DFT results

Compound & Space group & Case & Theory & Remark & Result \\
\hline
BaInBi & P3m1 & - & rSCAN & - & m$_{h}$* (harmonic average over directions) 0.216 m_0 \\
ordered PbS0.25Se0.25Te0.5 & R-3m, No. 166 & - & PET-MAD-S 1.6 (machine-learned potential) & - & lowest Γ-point phonon frequency excluding acoustic modes (imaginary reported as negative) 31.93 cm⁻¹ \\
PdPt$_{3}$ & I4/mmm & constrained to the PdCu$_{3}$ lattice & EAM (force field) & without LO-TO splitting & ω$_{max}$(Γ) 243 cm⁻¹ \\
In$_{4}$P$_{2}$AsSb & P3m1 & - & vdW-DF2 & - & lowest Γ-point phonon frequency excluding acoustic modes (imaginary reported as negative) 29.94 cm⁻¹ \\